DFT results

1. molybdenum at the Σ5 (210)[001] symmetric tilt grain boundary in fcc rhodium, one Rh atom replaced by solute per 0.81 nm² of GB, 1.2 Å from the boundary plane: r²SCAN (remark: this method missed its lab check) impurity segregation energy with respect to the substitutional position in bulk Rh (negative = attractive) -0.07 eV